Simulation summary

compound, space group, system, method, result
KNbS2, "P63/mmc, no. 194", -, HSE06+D3, calculated minimum vertical gap between the valence and conduction bands 1.71 eV; calculated density 4.34 g cm⁻³; energy relative to the most stable decomposition products -50 meV per atom
Sr2CrIrO6, "I4/m, no. 87", -, r2SCAN, calculated density 7.24 g cm⁻³; energy relative to the most stable decomposition products 32 meV per atom; cohesion energy 5.39 eV/atom; electronic density of states at the Fermi level N(EF) 0.18 per eV per atom
Mn2NiBi2, "P63mc, no. 186", transition: Curie, "PBE linear response, mean field", mean-field Curie temperature from linear-response theory 782 K
LiAgTe2F10, "C2/c, no. 15", -, r²SCAN+D4, formation enthalpy -2.27 eV/atom
CoO(OH), "Cmc21, no. 36", no spin, r²SCAN+U, formation enthalpy -1.16 eV/atom
CsAlCl4, "I41/a, no. 88", -, r²SCAN+rVV10, magnetic moment per atom 0.00 μB per atom
ScAuIn, "P-62m, no. 189", no spin, r2SCAN, calculated density 9.67 g cm⁻³; cohesion energy 4.03 eV/atom; electronic density of states at the Fermi level N(EF) 0.23 per eV per atom
LaSeCl, Pnma, -, r²SCAN+rVV10, magnetic moment per atom 0.00 μB per atom
Ba2MnO3, "C2/c, no. 15", -, r2SCAN, maximum magnetic moment on an individual atom 3.60 μB; Js 0.00 T; magnetic energy difference ΔE = E_other − EFM (lowest-energy other order) -182 meV per magnetic atom
Cs2NaInSb2, "Ibam, no. 72", -, r²SCAN+rVV10, magnetic moment per atom 0.00 μB per atom
RbCuF3, "C2221, no. 20", -, r2SCAN, formation enthalpy -2.36 eV/atom
Y4Fe3PdO12, "P21/c, no. 14", -, r2SCAN, formation enthalpy -2.64 eV/atom
LuInN2, "R-3m, no. 166", -, HSEsol, calculated band gap Eg 2.71 eV
TlCd(NO2)3, "R3, no. 146", -, G0W0 with spin-orbit coupling, calculated band gap Eg 4.85 eV
Na3LaAl2P4, P2/m, -, HSE06, calculated band gap Eg 1.22 eV
K2Ag4Cr3O12, "C2/m, no. 12", -, r²SCAN+U, cell volume per atom 14.8 Å³ per atom